First-principles data

Mn7Nb4Zr2 (space group No. 166) by DFT (r2SCAN) -> shear modulus 78 GPa, Young's modulus 188 GPa
CdAlSbSe (space group Pca21), light: sun, lifetime: 1, gap: G0W0, bands: semilocal by G0W0 from r2SCAN, with r2SCAN's spin-orbit correction -> calculated band-gap energy (Eg) in the PV cell 1.85 eV
ScAuGe (space group F-43m) by SCAN -> total magnetic moment per atom 0.0 μ_B/atom
GaMnSi (space group No. 99) by DFT (r2SCAN) -> formation energy from the elements -0.2 eV per atom